We ran r2SCAN meta-GGA on a (001) slab of Ta4Mo (≈8-Å-thick layer, film plane {100} in the underlying cubic frame, outermost Ta exchanged for Zr) and found that its work function φ is 3.54 eV.
We ran DFT (PBEsol) on a neutral Te vacancy (site 5 of 5) in Cd3Zn3STe5 (P1, triclinic) (24-atom supercell, referenced to the pure elements) and found that its formation enthalpy is 2.51 eV.